[r²SCAN] MgTi2Ni3 (space group P4/mmm): nearest-neighbour bond length d(Ti–Ni) = 2.47 Å, nearest-neighbour bond length d(Mg–Ni) = 2.80 Å
[r²SCAN] SrZnAl3 (space group I-4m2): d_NN(Al–Al) = 2.64 Å, nearest-neighbour bond length d(Zn–Al) = 2.65 Å, nearest-neighbour bond length d(Sr–Al) = 3.35 Å
[r2SCAN+U] Cs3UF6 (space group C2/m): nearest-neighbour bond length d(U–F) = 2.33 Å, nearest-neighbour bond length d(Cs–F) = 2.91 Å
[r2SCAN+rVV10] Y2Bi (space group Pnma): nearest-neighbour bond length d(Y–Bi) = 3.14 Å
[r²SCAN] WRuP (space group Pnma): nearest-neighbour bond length d(Ru–P) = 2.27 Å, nearest-neighbour bond length d(W–P) = 2.41 Å
[r²SCAN] Ta2VRh9 (space group P4/mmm): d_NN(Rh–Rh) = 2.66 Å, nearest-neighbour bond length d(V–Rh) = 2.66 Å, nearest-neighbour bond length d(Ta–Rh) = 2.71 Å
[r²SCAN] Cs2RbNpO5 (space group Immm): nearest-neighbour bond length d(Np–O) = 1.95 Å, nearest-neighbour bond length d(Cs–O) = 3.02 Å, nearest-neighbour bond length d(Rb–O) = 3.19 Å
[r2SCAN+rVV10] Rb3Ba2NpTe6 (space group C2/m): nearest-neighbour bond length d(Np–Te) = 3.05 Å, nearest-neighbour bond length d(Ba–Te) = 3.46 Å, nearest-neighbour bond length d(Rb–Te) = 3.59 Å
[r²SCAN] Na2ScPaS4 (space group P2/m): nearest-neighbour bond length d(Sc–S) = 2.65 Å, nearest-neighbour bond length d(Pa–S) = 2.73 Å, nearest-neighbour bond length d(Na–S) = 2.82 Å
[r²SCAN] PtRuO4 (space group P21/c): nearest-neighbour bond length d(Ru–O) = 1.96 Å, nearest-neighbour bond length d(Pt–O) = 1.98 Å
[r2SCAN+rVV10] CsRbS2 (space group Pnma): d_NN(S–S) = 2.12 Å, nearest-neighbour bond length d(Rb–S) = 3.30 Å, nearest-neighbour bond length d(Cs–S) = 3.45 Å
[r2SCAN+U] Rb4CoO4 (space group P-1): nearest-neighbour bond length d(Co–O) = 1.81 Å, nearest-neighbour bond length d(Rb–O) = 2.70 Å
[r2SCAN+rVV10] PmLuSe3 (space group Cmcm): nearest-neighbour bond length d(Lu–Se) = 2.71 Å, nearest-neighbour bond length d(Pm–Se) = 2.89 Å
[r2SCAN+rVV10] Pd3Au3Te8 (space group R-3m): nearest-neighbour bond length d(Au–Te) = 2.69 Å, nearest-neighbour bond length d(Pd–Te) = 2.70 Å
[r2SCAN+U] RbScPuCl6 (space group P-31c): nearest-neighbour bond length d(Sc–Cl) = 2.52 Å, nearest-neighbour bond length d(Pu–Cl) = 2.84 Å, nearest-neighbour bond length d(Rb–Cl) = 3.30 Å
[r²SCAN] TiTaSn4 (space group I4/mcm): nearest-neighbour bond length d(Ti–Ta) = 2.83 Å, nearest-neighbour bond length d(Ta–Sn) = 2.93 Å
[r²SCAN] Na2CuO2 (space group Immm): nearest-neighbour bond length d(Cu–O) = 1.96 Å, nearest-neighbour bond length d(Na–O) = 2.30 Å
[r²SCAN] Sc3Pd2Cu (space group P4/mmm): nearest-neighbour bond length d(Sc–Cu) = 2.81 Å, nearest-neighbour bond length d(Sc–Pd) = 2.84 Å
[r²SCAN] Sr2UO2N2 (space group I4/mmm): nearest-neighbour bond length d(U–N) = 2.11 Å, nearest-neighbour bond length d(U–O) = 2.18 Å, nearest-neighbour bond length d(Sr–O) = 2.41 Å
[r2SCAN+rVV10] Sn4As6P (space group Cc): nearest-neighbour bond length d(As–P) = 2.29 Å, nearest-neighbour bond length d(Sn–As) = 2.66 Å
[r2SCAN+rVV10] C4H9N (space group P21/c): nearest-neighbour bond length d(H–N) = 1.03 Å, nearest-neighbour bond length d(C–H) = 1.09 Å
[r²SCAN] Ti2NiPt (space group P4/mmm): nearest-neighbour bond length d(Ti–Ni) = 2.71 Å, nearest-neighbour bond length d(Ti–Pt) = 2.71 Å
[r²SCAN] YBeF5 (space group C2/c): nearest-neighbour bond length d(Be–F) = 1.54 Å, nearest-neighbour bond length d(Y–F) = 2.17 Å
[r²SCAN] BaCd2Ge2 (space group I4/mmm): d_NN(Ge–Ge) = 2.55 Å, nearest-neighbour bond length d(Cd–Ge) = 2.82 Å, nearest-neighbour bond length d(Ba–Ge) = 3.59 Å
[r²SCAN] Mg10ZnIn6 (space group P-31m): nearest-neighbour bond length d(Mg–Zn) = 2.79 Å, nearest-neighbour bond length d(Mg–In) = 2.95 Å, d_NN(Mg–Mg) = 3.01 Å
[r²SCAN] Ti8ZnC4 (space group C2/m): nearest-neighbour bond length d(Ti–C) = 2.09 Å, nearest-neighbour bond length d(Ti–Zn) = 2.96 Å
[r²SCAN] RhAuSn4 (space group Pbam): nearest-neighbour bond length d(Rh–Sn) = 2.69 Å, nearest-neighbour bond length d(Au–Sn) = 2.73 Å
[r²SCAN] La7PN5 (space group Cmcm): nearest-neighbour bond length d(La–N) = 2.37 Å, nearest-neighbour bond length d(La–P) = 2.95 Å
[r2SCAN+U] NpO3 (space group I4/mcm): nearest-neighbour bond length d(Np–O) = 1.86 Å
[r²SCAN] SrCoIO6 (space group P312): nearest-neighbour bond length d(I–O) = 1.89 Å, nearest-neighbour bond length d(Co–O) = 1.91 Å, nearest-neighbour bond length d(Sr–O) = 2.51 Å
[r²SCAN] La4CoAl (space group F-43m): nearest-neighbour bond length d(La–Co) = 2.82 Å, d_NN(Al–Al) = 2.86 Å, nearest-neighbour bond length d(La–Al) = 3.49 Å
[r²SCAN] RhPdZnAl (space group P4mm): nearest-neighbour bond length d(Rh–Al) = 2.54 Å, nearest-neighbour bond length d(Rh–Zn) = 2.61 Å, nearest-neighbour bond length d(Pd–Al) = 2.63 Å